First-principles data

The band of the Si-O stretch of OH bonded to Si (the lower in wavenumber of 2 such; one mode per cell) at the reacting site after the step O-Ru(EtCp)* + N2H4 → O-Ru(NHNH2)* + EtCpH (earlier: Ru(EtCp)(dmpd) binds at O-H and loses dmpd as Hdmpd; dmpd = 2,4-dimethylpentadienyl) on α-cristobalite SiO2(101) with 4.9 single silanols per nm² (1.6 nm² cell) was studied in rev-vdW-DF2 (remark: the product may have lower forms), where its mean length of the stretching bonds equals 1.642 Å.